compound & space group & method & result \\
\hline
C15H12S8 & P21/c & r2SCAN with spin–orbit coupling & SOC-induced valence-band spin splitting 0.00 meV; α (VB spin splitting) 0.00 eV Å; SOC-induced conduction-band spin splitting 0.00 meV; k-linear conduction-band spin-splitting coefficient 0.00 eV Å \\
LiZn4P3 & R-3m & r2SCAN with spin–orbit coupling & SOC-induced valence-band spin splitting 0.00 meV; α (VB spin splitting) 0.00 eV Å; SOC-induced conduction-band spin splitting 0.00 meV; k-linear conduction-band spin-splitting coefficient 0.00 eV Å \\
C₁₄H₁₈BrNOS & P2₁, #4 & r2SCAN with spin–orbit coupling & SOC-induced valence-band spin splitting 3 meV; SOC-induced conduction-band spin splitting 0.00 meV \\
SrSbO₃ & P2₁/c, #14 & r2SCAN with spin–orbit coupling & SOC-induced valence-band spin splitting 0.00 meV; α (VB spin splitting) 0.00 eV Å; SOC-induced conduction-band spin splitting 0.00 meV; k-linear conduction-band spin-splitting coefficient 0.00 eV Å \\
RbKNa₂I₄ & P2/m, #10 & r2SCAN with spin–orbit coupling & SOC-induced valence-band spin splitting 0.00 meV; α (VB spin splitting) 0.00 eV Å; SOC-induced conduction-band spin splitting 0.00 meV; k-linear conduction-band spin-splitting coefficient 0.00 eV Å \\
Ca2VO3(AsO4) & Cm & r2SCAN with spin–orbit coupling & SOC-induced valence-band spin splitting 0.00 meV; SOC-induced conduction-band spin splitting 0.00 meV \\
C₁₄H₁₀BrF₃O₄ & P-1, #2 & r2SCAN with spin–orbit coupling & SOC-induced valence-band spin splitting 0.00 meV; α (VB spin splitting) 0.00 eV Å; SOC-induced conduction-band spin splitting 0.00 meV; k-linear conduction-band spin-splitting coefficient 0.00 eV Å \\
MgAl₂SiN₄ & I-42m, #121 & r2SCAN with spin–orbit coupling & SOC-induced valence-band spin splitting 0.00 meV; SOC-induced conduction-band spin splitting 0.00 meV \\
Sr₂GeSe₂S₂ & P2₁/m, #11 & r2SCAN with spin–orbit coupling & SOC-induced valence-band spin splitting 0.00 meV; α (VB spin splitting) 0.00 eV Å; SOC-induced conduction-band spin splitting 0.00 meV; k-linear conduction-band spin-splitting coefficient 0.00 eV Å \\
CsC₃N₃Se₃ & C2/c, #15 & r2SCAN with spin–orbit coupling & SOC-induced valence-band spin splitting 0.00 meV; α (VB spin splitting) 0.00 eV Å; SOC-induced conduction-band spin splitting 0.00 meV; k-linear conduction-band spin-splitting coefficient 0.00 eV Å \\
C14H12MnNO3 & P-1 & r2SCAN with spin–orbit coupling & SOC-induced valence-band spin splitting 0.00 meV; α (VB spin splitting) 0.00 eV Å; SOC-induced conduction-band spin splitting 0.00 meV; k-linear conduction-band spin-splitting coefficient 0.00 eV Å \\
KSr₂Ta₃O₁₀ & P4/mmm, #123 & r2SCAN with spin–orbit coupling & SOC-induced valence-band spin splitting 0.00 meV; α (VB spin splitting) 0.00 eV Å; SOC-induced conduction-band spin splitting 0.00 meV; k-linear conduction-band spin-splitting coefficient 0.00 eV Å \\
LuSF & R-3m, #166 & r2SCAN with spin–orbit coupling & SOC-induced valence-band spin splitting 0.00 meV; α (VB spin splitting) 0.00 eV Å; SOC-induced conduction-band spin splitting 0.00 meV; k-linear conduction-band spin-splitting coefficient 0.00 eV Å \\
NbBr₅ & P-1, #2 & r2SCAN with spin–orbit coupling & SOC-induced valence-band spin splitting 0.00 meV; α (VB spin splitting) 0.00 eV Å; SOC-induced conduction-band spin splitting 0.00 meV; k-linear conduction-band spin-splitting coefficient 0.00 eV Å \\
BaSc2Si3O10 & P21/m & r2SCAN with spin–orbit coupling & SOC-induced valence-band spin splitting 0.00 meV; α (VB spin splitting) 0.00 eV Å; SOC-induced conduction-band spin splitting 0.00 meV; k-linear conduction-band spin-splitting coefficient 0.00 eV Å \\
CH₆N₂O₃ & Pbcn, #60 & r2SCAN with spin–orbit coupling & SOC-induced valence-band spin splitting 0.00 meV; α (VB spin splitting) 0.00 eV Å; SOC-induced conduction-band spin splitting 0.00 meV; k-linear conduction-band spin-splitting coefficient 0.00 eV Å \\